Within harmonic transition-state theory on RPBE//rev-vdW-DF2, the decomposition of surface-bound MoOBr2 to surface-bound MoBr2 and oxygen adatom on Mo(321) (remark: further bonds break past the saddle) is found to have a log10 of the site-normalized backward rate constant in s⁻¹ at unit coverages, 300 °C of 5.6.